Crystal & Case & Method & Remark & ε_vert(-1→0) − E_VBM(a-HfO2) [eV] & Energy gained by relaxing the defect in charge state 0 from the geometry of charge state -1 [eV] & Mass-weighted atomic displacement on charge capture or emission, ΔQ (0/-1) [amu^½ Å] \\
\hline
hydrogen interstitial close to the amorphous HfO2/amorphous Al2O3 interface & host a-HfO2, depth from interface 1: 5.8 Å, bonded neighbors: 1 O at q = +1, 3 Hf at q = -1 & hybrid DFT (HSE06) & one site in one model; a metastable level; the H stays a proton, with its electrons on the stack's own atoms; its depth differs with its charge; this method missed its lab check; includes rebonding & 0.55 & 2.89 & 10.7 \\